Q: What does r2SCAN+rVV10 give for the band of the Si-O stretch of OH bonded to Si (mixed with the motion of the slab's own bonds; Si-O stretch of O bonded to Mo and Si; the higher in wavenumber of 2 such; 4 modes per cell) at the reacting site after the step O-H* + O-MoOCl3* → (O)2MoOCl2* + HCl (earlier: MoOCl4 binds at O-H and loses Cl as HCl) on amorphous SiO$_{2}$ with 4.1 OH/nm² (lateral cell size 1.5 nm²) (remark: such values missed their lab check in r2SCAN+rVV10; one small patch, and a learned potential made the glass; the product may have lower forms)?
A: The harmonic wavenumber (intensity-weighted mean) is 1001 cm-1 and the harmonic wavenumber with D in place of H is 993 cm-1.

Q: What does rev-vdW-DF2 give for the band of the bend of OH bonded to two Al (mixed with the antisymmetric Mo-F stretch of F bonded to Mo; the 7th highest in wavenumber of 7 such; one mode per cell) at the reacting site before the step O-H* + (O)2MoF4* → (O)3MoF3* + HF (earlier: MoF6 binds at O-H and loses F as HF, then the grafted group loses F as HF to another O-H) on (0001)-oriented α-Al$_{2}$O$_{3}$ with a hydroxylated surface (15.3 bridging OH sites/nm²) (lateral cell size 1.4 nm²) (remark: such values missed their lab check in r2SCAN+rVV10; less sure, as it couples to atoms that were held)?
A: The harmonic wavenumber is 599 cm-1.

Q: What does rev-vdW-DF2 give for the band of the rock of CH2 bonded to two C (mixed with the rock of CH3 bonded to C; one mode per cell) at the reacting site after the step Si-H* + Ru(EtCp)(dmpd) → Si-Ru(EtCp)* + Hdmpd (dmpd = 2,4-dimethylpentadienyl) on dimerized Si(100) slab (2×1 reconstruction, one terminal H per dimer atom) (lateral cell size 1.2 nm²) (remark: the product may have lower forms)?
A: The harmonic wavenumber is 763 cm-1.

Q: What does rev-vdW-DF2 give for the band of the O-H stretch of hydrogen-bonded OH bonded to two Hf (4 modes per cell) on OH-terminated monoclinic HfO$_{2}$(001) (7.6 bridging OH nm⁻²) (lateral cell size 1.1 nm²) (remark: such values missed their lab check in r2SCAN+rVV10)?
A: The harmonic wavenumber (intensity-weighted mean) is 3245 cm-1.

Task: estimate the r2SCAN+rVV10 result for the band of the symmetric N-H stretch of weakly hydrogen-bonded NH2 bonded to Hf and Si (the lower in wavenumber of 2 such; one mode per cell) at the reacting site before the step N-HfCl(NH2)2* + NH3 → N-Hf(NH2)3* + HCl (earlier: HfCl4 binds at N-H and loses Cl as HCl, then NH3 replaces the grafted group's Cl with NH2, releasing HCl (twice)) on β-Si$_{3}$N$_{4}$(0001) with NH$_{2}$ and NH coverages of 6.0 and 6.0 nm⁻² (lateral cell size 1.5 nm²) (remark: such values missed their lab check in r2SCAN+rVV10).
Answer: harmonic wavenumber 3388 cm-1 and harmonic wavenumber with D in place of H 2457 cm-1

Q: What does rev-vdW-DF2 give for the band of the antisymmetric C-H stretch of CH3 bonded to N (the higher in wavenumber of 2 such; 2 modes per cell) at the reacting site before the step O-H* + O-SiMe2(NMe2)* → (O)2SiMe2* + HNMe2 (earlier: SiMe2(NMe2)2 binds at O-H and loses NMe2 as HNMe2) on amorphous InGaZnO$_{4}$ with 6.9 OH/nm² (lateral cell size 1.2 nm²) (remark: such values missed their lab check in r2SCAN+rVV10; one small patch, and a learned potential made the glass)?
A: The harmonic wavenumber (intensity-weighted mean) is 3014 cm-1.